rev-vdW-DF2//r2SCAN+rVV10 run on α-cristobalite SiO2(101) with 4.9 NH2 per nm², etch step (*O)2SiF2 + HF(g) + HF(g) → (*O)SiF3 + *OH + HF(g) (HF breaking the Si-O back bond, with a second HF as the proton's relay; once the site has reacted with 1 HF), simulation cell of 1.63 nm² (remark: not checked against measurements; a better way to the gas may need less; the surface is metastable, as it has a lower form) finished: desorption energy of the gas-phase product = 0.46 eV